Simulation summary

With DFT-r2SCAN, we obtain for the (11-20) face of Mg3Al2Se6 in R3 a surface energy of 0.45 J/m².
Calculations on the (211) face of Ta4Fe4Si7 in I4/mmm with DFT-r2SCAN yield a surface energy of 2.32 J/m².
With DFT-r2SCAN, we obtain for the (151) face of Hf2Zn3 in Cmcm a surface energy of 1.82 J/m².
Calculations on the (120) face of Mg5Se4S in I-4 with DFT-r2SCAN yield a surface energy of 0.56 J/m².
With DFT-r2SCAN, we obtain for the (113) surface of MnNi2 in P4/mmm a surface energy of 2.17 J/m².
Calculations on the (110) face of ThRuSi3 in I4mm with DFT-r2SCAN yield a surface energy of 1.57 J/m².
Calculations on the (321) face of Hf2Ga in I4/mcm with DFT-r2SCAN yield a surface energy of 2.13 J/m².
Calculations on the (221) surface of P in C2/m with r²SCAN+rVV10 yield a surface energy of 0.15 J/m².
With DFT-r2SCAN, we obtain for the (013) surface of Gd2Co2Al in Immm a surface energy of 1.21 J/m².
Calculations on the (0001) face of Ti3MoGa2 in P-3m1 with DFT-r2SCAN yield a surface energy of 2.20 J/m².
With DFT-r2SCAN, we obtain for the (110) face of TiPt8 in I4/mmm a surface energy of 1.90 J/m².
With DFT-r2SCAN, we obtain for the (011) face of Pr3OsSi in Fmmm a surface energy of 0.77 J/m².
Calculations on the (110) face of Li2MnH4 in Cmmm with DFT-r2SCAN yield a surface energy of 0.42 J/m².
With DFT-r2SCAN, we obtain for the (111) surface of fluorite CdF2 in Fm-3m a surface energy of 0.48 J/m².
With DFT-r2SCAN, we obtain for the (010) face of ScNb2O6 in P21/c a surface energy of 0.97 J/m².
With DFT-r2SCAN, we obtain for the (10-10) face of hexagonal BaFeO3 a surface energy of 1.08 J/m².
Calculations on the (111) surface of Ni2TiIn in Fm-3m (no spin) with DFT-r2SCAN yield a surface energy of 1.97 J/m².
With DFT-r2SCAN, we obtain for the (101) face of chalcopyrite zinc silicon arsenide a surface energy of 0.85 J/m².
Calculations on the (100) surface of CsCu2P in I41/amd with r²SCAN+rVV10 yield a surface energy of 0.66 J/m².
Calculations on the (001) face of Y3Ni2Si2 in Immm (nonmagnetic calculation) with DFT-r2SCAN yield a surface energy of 0.87 J/m².
Calculations on the (110) face of InSn3Te4 in P4/mmm with DFT-r2SCAN yield a surface energy of 0.19 J/m².
With DFT-r2SCAN, we obtain for the (111) face of Sc2RuAu in Fm-3m a surface energy of 1.55 J/m².
With DFT-r2SCAN, we obtain for the (021) face of FeCoB in Fmmm a surface energy of 2.83 J/m².
With DFT-r2SCAN, we obtain for the (010) face of FeTa2S6 in Cm (nonmagnetic calculation) a surface energy of 1.01 J/m².